Q: What does DFT (PBE) give for Cr substituting for Ti in cubic SrTiO3 (Pm-3m) (1 in 8)?
A: The length of lattice vector a is 3.930 Å, the average distance from the dopant site to its 6 nearest neighbors is 1.938 Å and the volume change per atom is -0.878 %.

Q: What does DFT-LDA give for alpha-quartz GeO2 (P3221)?
A: The length of lattice vector a is 4.889 Å, the c lattice constant is 5.627 Å, the mass density is 4.475 g/cm³, the ⟨d_NN⟩ is 1.741 Å and the shortest interatomic contact is 1.741 Å.
In experiments on it, a = 4.99, c = 5.65 Å (α, quartz type (C8)) and the density is 4.228 g/cm³ (hexagonal, α-quartz type).

Q: What does DFT (PBE) give for Nb_Ti in monoclinic ordered Hf0.5Zr0.25Ti0.25N (P2/m, #10) (sublattice concentration 1/4)?
A: The length of lattice vector a is 5.511 Å, the lattice parameter b is 3.185 Å, the c lattice constant is 5.520 Å, the average distance from the dopant site to its 6 nearest neighbors is 2.295 Å and the volume change per atom is 0.496 %.

Task: estimate the DFT (PBE) result for Mn_Co in C15 TaCo2 (sublattice concentration 1/16).
Answer: length of lattice vector a 6.733 Å, average distance from the dopant site to its 6 nearest neighbors 2.366 Å and volume change per atom 0.512 %

Q: What does PBE+D3(BJ) give for Pb_Bi (next to 4 Se and 2 Te) in triclinic Bi1 Sb1 Se1 Te2 (P1, #1) (sublattice concentration 1/6)?
A: The length of lattice vector a is 4.225 Å, the lattice parameter b is 7.338 Å, the c lattice constant is 10.23 Å, the average distance from the dopant site to its 6 nearest neighbors is 3.085 Å and the volume change per atom is -0.483 %.

Q: What does r2SCAN meta-GGA give for N_C (next to 3 Nb and 1 Si) in trigonal C2 Nb1 Si1 (P3m1, #156) (with 25% nitrogen)?
A: The length of lattice vector a is 3.168 Å, the c lattice constant is 11.02 Å, the average distance from the dopant site to its 4 nearest neighbors is 2.038 Å and the volume change per atom is -2.568 %.

Task: estimate the DFT (PBEsol) result for orthorhombic Al3 Cu1 Pt1 Ti1 (Amm2, #38).
Answer: length of lattice vector a 3.896 Å, lattice parameter b 3.687 Å, c lattice constant 11.99 Å, mass density 7.470 g/cm³, ⟨d_NN⟩ 2.672 Å and shortest interatomic contact 2.652 Å

Q: What does DFT (PBEsol) give for face-centered cubic nickel?
A: The length of lattice vector a is 3.466 Å, the mass density is 9.359 g/cm³, the ⟨d_NN⟩ is 2.451 Å and the shortest interatomic contact is 2.451 Å.
Experiment gives it a = 3.524 Å (fcc) and a density of 8.9 g/cm³ (fibre).

Q: What does DFT (PBEsol) give for rhombohedral Pb1 S3 Si1 (R3c, #161)?
A: The length of lattice vector a is 6.600 Å, the c lattice constant is 21.27 Å, the mass density is 4.117 g/cm³, the ⟨d_NN⟩ is 2.217 Å and the average bond length from Pb to its 6 closest atoms is 2.935 Å.

Task: estimate the r2SCAN+D3(BJ) result for trigonal Mo1 S2 Se2 Ti1 (P3m1, #156).
Answer: length of lattice vector a 3.315 Å and c lattice constant 12.49 Å

Task: estimate the r2SCAN meta-GGA result for triclinic ordered K0.5Na0.5Li3PbO4 (P1, #1).
Answer: length of lattice vector a 5.840 Å, lattice parameter b 5.970 Å and c lattice constant 6.783 Å

Task: estimate the DFT (PBEsol) result for N_Si in 2H-elemental silicon (doped with 6.25% nitrogen and biaxially strained by -1.5% in the (0001) plane).
Answer: length of lattice vector a 3.769 Å, c lattice constant 6.107 Å, average distance from the dopant site to its 4 nearest neighbors 2.031 Å and volume change per atom -4.162 %